Q: What does LAK give for Nb5Se4 (space group I4/m)?
A: The density of states within about 0.4 eV of the Fermi level is 0.474 states/eV per atom.

Q: What does r2SCAN meta-GGA give for ZrTiVN3 (space group P-3m1)?
A: The density of states within about 0.4 eV of the Fermi level is 0.522 states/eV per atom.